Simulation summary

Within vdW-DF3-opt1, YPd₂Cd [P6₃/mmc] (P = 9 GPa) is found to have an average DOS within approximately ±0.2 eV of the Fermi level of 0.469 states/eV per atom.